Compound; Symmetry; Method; Remark; Result
TaNbSb2; Imm2, orthorhombic; PET-OMAD-S (machine-learned potential); -; bulk modulus 140 GPa
FeMn3; Pm-3m, cubic; optB88-vdW; doubtful; V/N 10.6 Å^3/atom
ScGaAlN3; P3m1, trigonal; PET-MAD-S 1.6 (machine-learned potential); -; "G_VRH 149.2 GPa; polycrystalline Young's modulus (Hill) 369.7 GPa; second-order elastic constant C11 484.2 GPa; second-order elastic constant C12 140.1 GPa; second-order elastic constant C13 85.59 GPa; second-order elastic constant C33 534.4 GPa"
Y2In2AlN5; Imm2, orthorhombic; PET-MAD-S 1.6 (machine-learned potential); -; V/N 12.6 Å^3/atom